Ba$_2$CN$_2$I$_2$ [C2/m], (010)-oriented surface, 7.1 Å thick | r2SCAN+SOC | ionization energy 5.05 eV
CaGeO3 [R-3], (11-20) surface, 7.7 Å film | DFT (PBEsol) | ionization energy 6.07 eV
CdCu$_2$SiS$_2$Te$_2$ [Fmm2], (110)-oriented surface, 8.6 Å thick | DFT (PBEsol) | ionization energy 5.26 eV
CdHg4SSe4 [Imm2], (100) surface, 8.6 Å film | HSE06 hybrid DFT | ionization energy 5.93 eV
silver antimony sulfide (AgSbS$_2$) [Pnma], (100)-oriented surface, 12.3 Å thick | HSEsol+SOC | ionization energy 6.12 eV
Ag$_2$BaSiS$_2$Te$_2$ [C2], (100)-oriented surface, 10.7 Å thick | HSE12s | ionization energy 5.79 eV
Te$_2$Se, neutral tellurium vacancy (V$_\text{Te}$) (3-fold site) in a sheet, 48 atoms/cell | HSE06 hybrid DFT (remark: doubtful: the cells may differ in a second way, such as a distortion that only some of them made, so their differences needn't come from the stated change) | ionization energy 5.96 eV
ZnAlNO [Pca21], (100) surface, 8.2 Å film | HSE06 hybrid DFT | ionization energy 6.22 eV
Bi$_5$SbSe$_2$Te$_7$ [Cm], two-dimensional structure, 2L | DFT-LDA | ionization energy 5.13 eV
MnC2O6 [#148], two-dimensional crystal, 2L | HSE06 hybrid DFT | ionization energy 8.99 eV
CaPtH4 [Immm], (110) surface, 12.0 Å film | DFT-LDA | ionization energy 5.61 eV
Zn$_3$CdMgTe$_5$ [R3m], (11$\bar{2}$0)-oriented surface, 4.4 Å thick | vdW-DF2 | ionization energy 5.71 eV
In$_5$PAs$_3$Sb [Imm2], (100)-oriented surface, 8.7 Å thick | HSEsol | ionization energy 5.10 eV
Zn$_5$S$_4$Se [I$\bar{4}$m2], (100)-oriented surface, 7.7 Å thick | r2SCAN meta-GGA | ionization energy 6.14 eV
HgRb$_2$GeSe$_4$ [I$\bar{4}$], (100)-oriented surface, 11.6 Å thick | DFT (PBEsol) | ionization energy 5.29 eV
YFBr2, I substituting for Br in a sheet, 1 in 18 | GAM | ionization energy 6.89 eV